| Crystal | Symmetry | System | Method | Remark | Result |
|---|---|---|---|---|---|
| diamond cubic Si | Fd-3m | Bi on Si's site next to Zn on Si's site, charge 0, spin 1/2, about Cs symmetry, nucleus: Bi with 3 Si at 2.61 to 2.63 Å and 1 Zn at 2.66 Å, part of the defect, 3.82 Å from the atom with the most spin | HSE06 | probably depends on the cell's size | net spin on the atom (in its Voronoi cell) 0.008 electrons; net s spin on the atom (in its PAW sphere) -0.001 electrons; net p spin on the atom (in its PAW sphere) 0.004 electrons; net d spin on the atom (in its PAW sphere) 0.002 electrons |
| low-cristobalite SiO₂(101) carrying 4.9 single (Q³) SiOH groups per 100 Å² | - | reaction O-Zr(C5H5)(NMe2)2* + H2 → O-ZrH(C5H5)(NMe2)* + HNMe2 (co-reactant's ligand exchange; following O-H* + ZrCp(NMe2)3 → O-Zr(C5H5)(NMe2)2* + HNMe2; the grafted Zr is bonded to one O of the surface), 1.63 nm² supercell | r2SCAN+rVV10 | not checked against measurements | adsorption energy before reaction (negative if bound) -0.10 eV; reaction energy (from the separated reactants to the separated products, at the best site found) 1.01 eV |
| gaseous PtI2 | - | name: platinum diiodide | binary-encounter-Bethe (BEB) theory on Hartree-Fock orbitals with an ωB97M-V threshold | not checked against measurements; its ionization threshold is unsure | electron-impact ionization rate coefficient (Maxwellian electrons, kT = 2 eV) 6.1e-16 m³/s; electron-impact ionization rate coefficient (Maxwellian electrons, kT = 3 eV) 4.7e-15 m³/s; electron-impact ionization rate coefficient (Maxwellian electrons, kT = 5 eV) 2.8e-14 m³/s |
| aminated monoclinic HfO2(001), with 3.8 bridging NH2 and 3.8 bridging OH per nm² | - | band of the Hf-O stretch of O bonded to Hf and Mo (mixed with the skeletal bend at Mo bonded to Cl, N and four O; the lower in wavenumber of 2 such; one mode per cell) at the reacting site after the step N-H* + MoO2Cl2 → N-MoO2Cl* + HCl, 1.1 nm² cell | rev-vdW-DF2 | the product may have lower forms | mean length of the stretching bonds 2.214 Å |
| hydroxylated wurtzite ZnO(0001) surface with 5.6 OH per nm² in bridge sites | - | Si atom (in ClH2Si; bonded to 2 H and Cl, and to O of the surface) of reacted SiH2Cl2 (split into ClH2Si (on O) and Cl (on Zn)), at a coverage of 0.92/nm² | r2SCAN on r2SCAN+rVV10 geometries | the slab has an unscreened polarization field; other products may be lower | Bader charge of Si (ground state) 2.85 e; Bader charge of Si (with the core hole, counting its charge) 2.31 e; adsorbate's gain of Bader electrons with the core hole (which overstates the charge transfer) 0.34 |
| amorphous mixed oxide of indium, gallium and zinc in the atomic proportions 5:1:3 | - | O atom (bonded to 3 In and 1 Zn; 3.02 Å from the defect) at interstitial H (charge -1; as a hydroxyl; nearest metals Zn at 2.6 Å, In at 2.6 Å, Ga at 2.6 Å, Zn at 2.6 Å and Ga at 2.7 Å) | LAK on r2SCAN geometries | such values missed their lab check; a learned potential made the glass; it may ionize in a larger cell; metals trap two of the electrons, and in HSE06 such forms are almost never as stable as charge +1; includes a lasting rearrangement of the glass | quadrupole coupling C_Q of ¹⁷O 1.95 MHz |
| Mo atom inserted into amorphous Hf₂Si₂O₅N₂ | - | q = +4, midgap Fermi level, mean over the most stable site in each supercell | PBEsol on r2SCAN geometries | not checked against measurements; a learned potential made the glass | solution energy (against bulk Mo) 3.54 eV; solution energy (against a free Mo atom) -3.57 eV |
| the reaction Mo((CH3)3CN)2(N(CH3)2)2* → Mo(CH3C(CH2)(CH3)N)((CH3)3CN)(N(CH3)2)2* + H* on Mo(321) precovered with 16.2 B per nm² | - | 1.67 nm² cell | optB88-vdW//rev-vdW-DF2 | the same calculation in rev-vdW-DF2 missed its lab check on clean surfaces' barriers; an adsorbed state may be short-lived; the barrier may be far too high, as the path may not begin at the reactant's lowest pose | activation barrier from the adsorbed reactant 1.33 eV |